We ran DFT (PBEsol) on HgN2 (C2/m, no. 12) and found that its lattice parameter along the a axis is 3.402 Å, its b-axis length is 5.758 Å, its ρ_calc is 4.970 g cm⁻³, its average nearest-neighbour interatomic distance is 1.849 Å and its conventional unit-cell parameter β is 94.83 °.
We ran DFT (PBEsol) on ScAl5N6 (P31m) and found that its volume is 11 A^3/atom.
We ran SCAN+rVV10 on AlGa4InNAs5 (Cm, no. 8) (remark: doubtful: it includes the strain energy of another functional's geometry) and found that its E_f is -0.3 eV/atom.
We ran PET-OMAD-S+D3(BJ) (machine-learned potential) on HfPt3S3Se5 (Pm) (remark: doubtful: it relaxed to a cell whose proportions differ from the given one's by over 8%) and found that its volume is 19 A^3/atom.
When TiNb2SiC4 (P3m1, no. 156) (shear strain of +4.5% between the [1-100] and [0001] directions) is calculated with LDA+SOC, the near-Fermi-level density of states (DOS, window half-width ≈ 0.2 eV) is 0.476 states/eV per atom.
When SnIn2Rh2 (P-3m1, no. 164) is calculated with DFT (PBEsol), the C33 is 226.7 GPa, the C44 is 53.82 GPa, the direction-averaged Drude plasma frequency is 5.234 eV, the basal-plane Drude plasma energy ħω_p is 5.611 eV, the Drude plasma energy ħω_p along the c axis is 4.384 eV and the bulk resistivity × MFP, directional mean is 12.46 10⁻¹⁶ Ω m².
We ran revTPSS on MoWTi2S2Se6 (Pmm2, no. 25) and found that its near-Fermi-level density of states (DOS, window half-width ≈ 0.4 eV) is 0.554 states/eV per atom.
When Nb3Ta3As3SbP2 (C2, no. 5) is calculated with DFT (r2SCAN), the ρ_calc is 9.696 g cm⁻³, the average nearest-neighbour interatomic distance is 2.564 Å, the lattice parameter along the a axis is 4.904 Å, the b-axis length is 11.72 Å, the lattice constant c is 7.729 Å and the conventional unit-cell parameter β is 108.5 °.